DFT results

| compound | symmetry | method | result |
|---|---|---|---|
| monoclinic AsH2K | P2_1/m | r²SCAN+rVV10 | volume 20.6 Å³/atom |
| hexagonal PaZn3 | P6_3/mmc | r2SCAN meta-GGA | density 9.67 g/cm³; energy above competing phases 79 meV/atom; cohesive energy 2.76 eV/atom; states at Fermi level 1.04 per eV per atom |